{"formula": "Nb2BaSrO6", "sg": "P4/mmm", "xc": "RPBE", "remark": "doubtful: it includes the strain energy of another functional's geometry", "formation energy [eV/atom]": -2.62}